DFT results

Calculations on the reaction Al(CH3)3Cl* + ZrCpCl2* → Zr(CH3)CpCl2* + Al(CH3)2Cl* on Al-terminated D023-ZrAl3(110) with harmonic transition-state theory on r2SCAN+rVV10//rev-vdW-DF2 (remark: the same calculation in rev-vdW-DF2 missed its lab check on barriers) yield a 200 °C forward rate constant per site at unit coverages, log10(k/s⁻¹) of 0.1, a 300 °C forward rate constant per site at unit coverages, log10(k/s⁻¹) of 2.2, a 400 °C forward rate constant per site at unit coverages, log10(k/s⁻¹) of 3.6 and a log₁₀(k_−1/s⁻¹), reverse step, per site with θ = 1 for each reacting adsorbate, T = 300 °C of 1.2.
Calculations on the Ti-O pair (Ti on Al's site and O off-centre on a vacant Ni site) in NiAl (Pm-3m) (CsCl type structure, 108-site supercell, 3.24 Å apart, on lattice sites 2.48 Å apart, sharing no host neighbours, O beside 4 Al and 1 Ni) with PBEsol on rescaled r2SCAN geometries (remark: not checked against measurements; may include binding to the vacancy beside O) yield an E_bind (> 0 attractive, < 0 repulsive) of -0.177 eV.
Calculations on V_O–N complex near the a-ZrO2/a-SiO2 interface (1.2 Å into the a-ZrO2 from interface 1) with r²SCAN (remark: one site in one model; not checked against measurements) yield a binding energy with respect to atomic N (positive = exothermic binding), q = 0 → 0 of 5.65 eV and a detachment energy of nitrogen as a free atom when the Fermi level lies at the conduction band edge of amorphous ZrO2 of 8.43 eV.
With rev-vdW-DF2//r2SCAN+rVV10, we obtain for the removal of one surface atom as H2O(g) on initially bare amorphous Al2O3, after adsorbing 9.9 HBr per nm² (1.11 nm² cell) (remark: not checked against measurements; a rebuilt layer, which a real surface needn't reach; an upper bound; one patch of a glass that a learned potential made) an energy required for removal at the least strongly held site found, any ligands being taken from the surface of 1.52 eV.
With HSE06, we obtain for Tc on Ga's site in wurtzite GaN (P63mc) (charge +1, spin 1/2, about Cs symmetry, nucleus: Ga with 4 N at 1.93 to 1.97 Å, 3.26 Å from the atom with the most spin, mean of 2 alike) (remark: the isotropic part lacks core polarization) a Fermi contact term for ⁶⁹Ga of 6.19 MHz and an anisotropic part (A∥ − a_iso)/2 of the ⁶⁹Ga hyperfine interaction of 1.21 MHz.
Calculations on rutile-type TiO2 with 1 substitutional Ga on the Ti sublattice and 1 interstitial Li per 16-formula-unit cell (lowest in energy of the arrangements tried, relaxed to σ_ij = 0, Cm space group) with DD-PBE0 on r2SCAN+rVV10 geometries (remark: not checked against measurements; the rutile cell can't hold a distortion that may lower it) yield a calculated band-gap energy of 3.24 eV.
Calculations on the gas-phase insertion pathway from SnCl4 + SiHCl to Sn(SiHCl2)Cl3 with ωB97X-D3(BJ) yield a change in entropy from reactants to products at 298 K and 1 bar of -150.4 J/(mol K) and a zero-point energy difference (products minus reactants) of 10.6 kJ mol⁻¹.
With HSE06, we obtain for interstitial H near the interface of amorphous Al2O3 on amorphous SiO2 (4.3 Å into the amorphous SiO2 from interface 2, bonded to 1 O at charge +1, bonded to 1 Si at charge -1, Fermi level at the VBM of amorphous Al2O3, against H2 molecules) (remark: one site in one model; its depth differs with its charge; not checked against measurements) a defect formation energy E_f for q = +1 of -2.66 eV.
With r2SCAN+rVV10, we obtain for the reaction N2H4(g) → NH2* + NH2* (dissociative adsorption; NH2 goes to the Al adatom and NH2 to the Al rest atom) at an adatom and the nearest rest atom (bare Al and bare Al) on clean AlN(0001)-2×2 with Al adatoms (1.00 nm² cell) (remark: this method missed its lab check on barriers; an electron probably moves on adsorption; the surface has already gained unpaired spins) a transition-state energy relative to the adsorbed state of 0.67 eV.
With HSE06 (partly with r2SCAN force constants) + T-matrix, we obtain for Au on Hf's site in monoclinic HfO2 (P21/c) (charge -3, Au relaxed off the site, like an interstitial beside a vacancy) (remark: not checked against measurements; the defect's scattering is probably a little low; a charged defect's resonance can depend on the cell's size; the host's anharmonic force constants fit less well than usual) a lowest resonant phonon-scattering frequency, sharp or broad, from the scattering phase shifts of 1.7 THz.
Calculations on substitutional platinum on an zirconium site in a-Zr41Si11N48 (site-averaged) with r²SCAN (remark: not checked against measurements; a learned potential made the glass; some hops don't start from their lowest state; sites were chosen for an easy hop of the host's atom) yield an E_m (hop into adjacent Zr vacancy) of 0.63 eV.
With harmonic transition-state theory on RPBE//rev-vdW-DF2, we obtain for the reaction Rh(acac)(CO)2* + H* → Rh(CO)2* + Hacac* on Rh(111) (Hacac: acetylacetone (enol), acac: acetylacetonate) (remark: a ligand is bound by another atom than usual; the saddle is only one stage's, and another may be higher; DFT didn't follow the whole path) a log₁₀(k_−1/s⁻¹), reverse step, per site with θ = 1 for each reacting adsorbate, T = 300 °C of 8.4.
Calculations on substitutional Co on the Ga site in CuAu-I GaAlAs2 (ordered alloy) with r²SCAN yield a shortest Co–As bond length, q = -1 of 2.39 angstrom and a displacement of Co from the lattice site in charge state -1 of 0.02 angstrom.
Calculations on substitutional Al on the Mg site neighboring a vacant Mg site in MgO (magnesium oxide) (Fm-3m) (most stable geometry for each charge state) with HSE06 (remark: the supercell may bias an open shell's anisotropy; not checked against measurements) yield a Fermi level above E_V at which the stable charge state changes between 0 and -1, for a hydrostatic volume change of -1.5% of 0.741 eV, a Fermi level above E_V at which the stable charge state changes between 0 and -1, for a hydrostatic volume change of +1.5% of 0.728 eV, a defect level (0/-1) above E_v with -2% biaxial strain in the (001) plane, in the energetically preferred orientation of 0.679 eV, a defect level (0/-1) above E_v with +2% biaxial strain in the (001) plane, in the energetically preferred orientation of 0.693 eV, a thermodynamic transition level (0/-1) relative to the valence band maximum, uniaxial stress along [110] giving -1% strain, energetically preferred orientation of 0.695 eV and a thermodynamic transition level (0/-1) relative to the valence band maximum, uniaxial stress along [110] giving +1% strain, energetically preferred orientation of 0.692 eV.
Calculations on heavily sulfur-doped 4H-SiC (P6_3mc) with 1.56% silicon-site substitution (7.6×10²⁰ cm⁻³) (neutral dopants in a periodic cell, on a hexagonal site adjacent to 4 C, pure-host r2SCAN lattice, site symmetry m, spin-orbit coupling excluded) with TASK on r2SCAN geometries (remark: not checked against measurements; another form is close in energy, and other methods may prefer it; other states lie between the host-like edges) yield a calculated doping-induced band gap change between the host-like band edges of -0.025 eV.
With r2SCAN+rVV10, we obtain for the band of the Mo-O stretch of O bonded to Mo and Si (mixed with the Si-O stretch of O bonded to Mo and Si; one mode per cell) at the reacting site after the step O-H* + MoO2Cl2 → O-MoO2Cl* + HCl on Si0.5Ge0.5(100), with OH on each dimer's Si and H on its Ge, on alternate sides of the row (1.2 nm² cell) (remark: one random arrangement of the alloy; the product may have lower forms) a ⟨d⟩ of the stretching bonds of 1.833 angstrom, a k_∥ (Cartesian, interatomic, along the bond) of 24.8 eV/Å² and a proportion of the band due to the named motion of 47 %.